Simulation summary

Compound, System, Method, Remark, QTAIM charge of Xe [e], Maximum displacement d_max of any glass atom [Å], Energy cost of deforming the glass [eV]
amorphous phase of GeSe2, "one Xe atom, guest stationary in the most stable position of one cell, its centre 3.56 Å from the nearest atom of the empty glass, nearest guest–host pair Xe–Se at 3.78 Å", r2SCAN+rVV10, a learned potential made the glass, 0.00, 0.28, 0.06
ordinary-density a-SiO2 constructed with a bond-switching algorithm, "one Xe atom, at one cell's bottleneck, in a ring of 7 Si and 7 O atoms, centred 2.19 Å from the nearest atom of the undisturbed glass, closest contact Xe to O 2.77 Å, at the transition state", r2SCAN+rVV10, the glass is a bond-switching model, 0.08, 0.60, 1.20